Simulation summary

We ran DFT-r2SCAN on Hf₂CrNi (space group P4/mmm, tetragonal) and found that its unscreened intraband plasma energy is 4.56 eV, its position of the lowest plasmon resonance is 18.31 eV, its solar-weighted absorptance of an optically thick sample is 43 %, its visible light transmission (VLT) through a 10 nm film is 28 %, its hyperbolic window width is 0.00 eV and its mean imaginary dielectric constant ε₂ due to interband transitions at wavelengths of 800 to 2500 nm is 34.
We ran DFT-HSE06 on Sr₂InS₄ (space group P1̄, triclinic) and found that its calculated Eg^dir is 2.76 eV and its calculated Eg (with SOC) is 2.76 eV.
We ran r²SCAN+rVV10 on Cs₃PbU₃Se₈ (space group R3̄m, rhombohedral) and found that its Fermi-level DOS including spin-orbit effects is 0.31 per eV per atom.
We ran DFT-r2SCAN on Ca₃AlSi₃ (space group C2/m, monoclinic) and found that its imaginary dielectric function ε2 (interband only) at 3 eV is 16 and its imaginary dielectric function ε2 (interband only) at 5 eV is 6.6.
When Ni₂AsTe (space group P6̄m2, hexagonal) is calculated with DFT-r2SCAN, the hyperbolic window width is 0.00 eV and the mean imaginary dielectric constant ε₂ due to interband transitions at wavelengths of 800 to 2500 nm is 49.
We ran r²SCAN+rVV10 on YScTe (space group P4/nmm, tetragonal) (remark: metallic, and in good metals electrons carry most of the heat) and found that its electronic part of the thermal conductivity (WF law, r2SCAN, 300 K) is 17 W/mK, its bulk modulus divided by modulus of rigidity is 1.63, its longitudinal sound velocity is 4.78 km/s, its shear wave velocity is 2.78 km/s, its average acoustic velocity is 3.08 km/s, its Debye characteristic temperature is 314 K and its amorphous limit of the lattice thermal conductivity is 0.67 W/mK.
When Cs2FeCrS4 (space group Fddd) is calculated with DFT-r2SCAN, the average iron spin moment with its induced spin polarisation included is 3.96 μB and the average chromium spin moment with its induced spin polarisation included is 1.97 μB.
We ran r²SCAN + SOC on L21 Ni₂MnSn and found that its orbital magnetic moment of nickel with spins along the a axis is 0.019 μB and its orbital magnetic moment of manganese with spins along the a axis is 0.013 μB.
We ran DFT-r2SCAN on Cr4MnAl (space group P4/mmm) and found that its E_form is 0.0 eV atom⁻¹.
When Co5Ni (space group Cmmm) is calculated with DFT-r2SCAN, the reflectivity for light of wavelength 450 nm is 57 %, the reflectivity for light of wavelength 550 nm is 61 %, the reflectivity for light of wavelength 633 nm is 66 % and the reflectivity for light of wavelength 650 nm is 66 %.
We ran DFT-r2SCAN on Ba₂Zn₃Al₅ (space group Ibam, orthorhombic) and found that its hyperbolic window width is 0.00 eV and its mean imaginary dielectric constant ε₂ due to interband transitions at wavelengths of 800 to 2500 nm is 22.
We ran DFT-r2SCAN on L21 Fe₂ZrSi and found that its occupation n_3d per Fe atom is 7.1, its DOS-weighted average of E − E_VBM over occupied Fe 3d states is -1.48 eV, its occupation n_4d per Zr atom is 3.3, its DOS-weighted average of E − E_VBM over occupied Zr 4d states is -2.85 eV, its occupation n_3p per Si atom is 3.0 and its DOS-weighted average of E − E_VBM over occupied Si 3p states is -3.98 eV.
When cobalt antimony sulfide (CoSbS) (space group Pbca, orthorhombic) is calculated with GW (G0W0@r²SCAN), the calculated Eg^dir is 0.92 eV, the quasiparticle weight at the valence band maximum is 0.70, the quasiparticle weight at the conduction band minimum is 0.68, the calculated Eg (with SOC) is 0.88 eV and the calculated minimum direct band gap with spin-orbit coupling is 0.93 eV. When it is measured, the band gap is 0.69 eV (undoped, from high-temperature resistivity, Arrhenius fit of resistivity) and the band gap is 0.69 eV (thermal gap from high-temperature resistivity, Arrhenius fit of resistivity).
We ran DFT-r2SCAN on Ti₄Fe₅Al (space group P4/mmm, tetragonal) (remark: metallic, and in good metals electrons carry most of the heat) and found that its bulk modulus divided by modulus of rigidity is 1.75, its longitudinal sound velocity is 7.37 km/s, its shear wave velocity is 4.19 km/s, its average acoustic velocity is 4.66 km/s, its Debye characteristic temperature is 599 K and its amorphous limit of the lattice thermal conductivity is 1.6 W/mK.
We ran DFT-HSE06 on ordered In₀.₅Ga₀.₅O (space group R3̄m, rhombohedral) and found that its calculated Eg (with SOC) is 0.06 eV and its calculated minimum direct band gap with spin-orbit coupling is 0.36 eV.
When YGa₂Sn (space group P4/mmm, tetragonal) is calculated with DFT-r2SCAN, the E_form is -0.5 eV atom⁻¹.
We ran DFT-r2SCAN on Zr5In3 (space group Fmmm) and found that its shortest Zr–In bond length is 3.07 Å and its distance between nearest zirconium atoms is 3.11 Å.
When Cu3SnBr2F6 (space group C2/m) is calculated with DFT-r2SCAN, the calculated Eg (with SOC) is 0.00 eV.
We ran r²SCAN+rVV10 on Pd₂RhTe₆ (space group C2/m, monoclinic) and found that its hyperbolic window width is 0.00 eV and its mean imaginary dielectric constant ε₂ due to interband transitions at wavelengths of 800 to 2500 nm is 44.
We ran r²SCAN+rVV10 on NbWSeS₃ (space group Pm, monoclinic) and found that its shortest W–S bond length is 2.40 Å, its shortest Nb–S bond length is 2.45 Å and its shortest W–Se bond length is 2.54 Å.
We ran r²SCAN+rVV10 on TlCuF₂ (space group P2₁/m, monoclinic) and found that its energy above hull (E_hull) is 149 meV/atom, its cohesion energy is 3.60 eV atom⁻¹, its calculated density is 7.18 g/cm3 and its formation energy with SOC is -1.492 eV atom⁻¹.
We ran r²SCAN+U shifted to the HSE06 gap on AcFePtO6 (space group P312) and found that its n(0) is 2.74, its electronic contribution to the dielectric constant is 7.51, its refractive index at 589 nm is 2.63, its birefringence in the long-wavelength limit is 0.354, its Δn(589 nm) is 0.710 and its threshold energy for direct absorption of 1 per micrometer is 1.71 eV.
When ZnNi₄O₅ (space group C2/m, monoclinic) is calculated with r²SCAN+U, the calculated band gap Eg is 2.9 eV.
When Ti₂AuAl₃ (space group R3̄m, rhombohedral) is calculated with DFT-r2SCAN, the E_form is -0.5 eV atom⁻¹.